Simulation summary

We ran HSE06 + SOC on CB electrons in tetragonal HfZr2Pt4Sb4 (space group I-42m) and found that its Seebeck coefficient α for a doping density of 1e+18/cm³ at 600 K is -475 uV/K, its Seebeck coefficient α for a doping density of 1e+19/cm³ at 600 K is -284 uV/K, its Seebeck coefficient α for a doping density of 1e+20/cm³ at 600 K is -145 uV/K and its Seebeck coefficient α for a doping density of 1e+21/cm³ at 600 K is -92 uV/K.

We ran r²SCAN + SOC on holes in BaZn3ScGaO7 (space group P63mc) and found that its Seebeck coefficient α for a doping density of 1e+18/cm³ at 600 K is 814 uV/K, its Seebeck coefficient α for a doping density of 1e+19/cm³ at 600 K is 615 uV/K, its Seebeck coefficient α for a doping density of 1e+20/cm³ at 600 K is 417 uV/K and its Seebeck coefficient α for a doping density of 1e+21/cm³ at 600 K is 219 uV/K.

When holes in monoclinic LaP2 (space group Cc) is calculated with HSE06 + SOC, the Seebeck coefficient α for a doping density of 1e+18/cm³ at 600 K is 577 uV/K, the Seebeck coefficient α for a doping density of 1e+19/cm³ at 600 K is 381 uV/K, the Seebeck coefficient α for a doping density of 1e+20/cm³ at 600 K is 200 uV/K and the Seebeck coefficient α for a doping density of 1e+21/cm³ at 600 K is 73 uV/K.

We ran r²SCAN + SOC on CB electrons in monoclinic ThCN (space group C2/m) and found that its Seebeck coefficient α for a doping density of 1e+18/cm³ at 600 K is -727 uV/K, its Seebeck coefficient α for a doping density of 1e+19/cm³ at 600 K is -529 uV/K, its Seebeck coefficient α for a doping density of 1e+20/cm³ at 600 K is -330 uV/K and its Seebeck coefficient α for a doping density of 1e+21/cm³ at 600 K is -132 uV/K.

When CB electrons in orthorhombic Ba2PdH4 (space group Pnma) is calculated with r²SCAN + SOC, the Seebeck coefficient α for a doping density of 1e+18/cm³ at 600 K is -724 uV/K, the Seebeck coefficient α for a doping density of 1e+19/cm³ at 600 K is -525 uV/K, the Seebeck coefficient α for a doping density of 1e+20/cm³ at 600 K is -329 uV/K and the Seebeck coefficient α for a doping density of 1e+21/cm³ at 600 K is -147 uV/K.

We ran HSE06 + SOC on electrons in BiAuOS (space group C2/m) and found that its Seebeck coefficient α for a doping density of 1e+18/cm³ at 600 K is 48 uV/K, its Seebeck coefficient α for a doping density of 1e+19/cm³ at 600 K is -30 uV/K and its Seebeck coefficient α for a doping density of 1e+20/cm³ at 600 K is -65 uV/K.

We ran HSE06 + SOC on CB electrons in orthorhombic AgInTeS4 (space group Imma) and found that its Seebeck coefficient α for a doping density of 1e+18/cm³ at 600 K is -503 uV/K, its Seebeck coefficient α for a doping density of 1e+19/cm³ at 600 K is -308 uV/K, its Seebeck coefficient α for a doping density of 1e+20/cm³ at 600 K is -137 uV/K and its Seebeck coefficient α for a doping density of 1e+21/cm³ at 600 K is -37 uV/K.

When holes in orthorhombic CsZn2HP2O8 (space group Cmce) is calculated with r²SCAN + SOC (remark: The holes are so heavy that they may hop rather than move in bands, which the calculation assumes), the Seebeck coefficient α for a doping density of 1e+18/cm³ at 600 K is 800 uV/K, the Seebeck coefficient α for a doping density of 1e+19/cm³ at 600 K is 602 uV/K, the Seebeck coefficient α for a doping density of 1e+20/cm³ at 600 K is 404 uV/K and the Seebeck coefficient α for a doping density of 1e+21/cm³ at 600 K is 207 uV/K.

When CB electrons in tetragonal ZrTiO4 (space group I41/a) is calculated with r²SCAN + SOC, the Seebeck coefficient α for a doping density of 1e+18/cm³ at 600 K is -801 uV/K, the Seebeck coefficient α for a doping density of 1e+19/cm³ at 600 K is -603 uV/K, the Seebeck coefficient α for a doping density of 1e+20/cm³ at 600 K is -405 uV/K and the Seebeck coefficient α for a doping density of 1e+21/cm³ at 600 K is -209 uV/K.

We ran r²SCAN + SOC on CB electrons in monoclinic Hf2ZrNiPd3As4 (space group Pm) (remark: The undoped crystal's own electrons and holes change the coefficient by 10 μV/K or more up to 10²¹ per cm³ at 300 K, up to 10²¹ at 600 K and up to 10²¹ at 900 K, and the second set's often at heavier doping and lower temperature too. Those values hang on the overlap, and on giving electrons and holes the same relaxation time. r2SCAN can close a real gap. HSE06 gives these bands no gap) and found that its Seebeck coefficient α for a doping density of 1e+18/cm³ at 600 K is -3 uV/K, its Seebeck coefficient α for a doping density of 1e+19/cm³ at 600 K is -4 uV/K, its Seebeck coefficient α for a doping density of 1e+20/cm³ at 600 K is -10 uV/K and its Seebeck coefficient α for a doping density of 1e+21/cm³ at 600 K is -42 uV/K.

When holes in orthorhombic Y3BiO6 (space group Cmc21) is calculated with HSE06 + SOC, the Seebeck coefficient α for a doping density of 1e+18/cm³ at 600 K is 640 uV/K, the Seebeck coefficient α for a doping density of 1e+19/cm³ at 600 K is 442 uV/K, the Seebeck coefficient α for a doping density of 1e+20/cm³ at 600 K is 250 uV/K and the Seebeck coefficient α for a doping density of 1e+21/cm³ at 600 K is 95 uV/K.

When holes in InAl3(BO3)4 (space group R32) is calculated with HSE06 + SOC (remark: The holes are so heavy that they may hop rather than move in bands, which the calculation assumes), the Seebeck coefficient α for a doping density of 1e+18/cm³ at 600 K is 839 uV/K, the Seebeck coefficient α for a doping density of 1e+19/cm³ at 600 K is 641 uV/K, the Seebeck coefficient α for a doping density of 1e+20/cm³ at 600 K is 442 uV/K and the Seebeck coefficient α for a doping density of 1e+21/cm³ at 600 K is 241 uV/K.